Computed values

formula  system  theory  remark  log10[k(250 °C)/s⁻¹] for the adsorbed precursor state reacting
SiOCH model surface of methylated a-SiO₂ (2.8 Si-CH₃/nm², 1.4 OH/nm²)  reaction O-H* + Ru(chd)(CO)3 → O-Ru(CO)3(chd·H)* (Ru(chd)(CO)3 = tricarbonyl(1,3-cyclohexadiene)ruthenium) at a full inhibitor layer of acetic acid (bound by AcOH + OH* → C2H3O2* + H2O; 0.7 per nm²), in-plane cell area 1.45 nm², pressure of the gas 10 Pa  transition-state theory on ωB97M-V//r2SCAN+rVV10  not checked against measurements; a higher saddle may lie on the way; an unconfirmed saddle; one patch of a glass that a learned potential made; the slab may have a lower form; with estimated vibrations  -14.8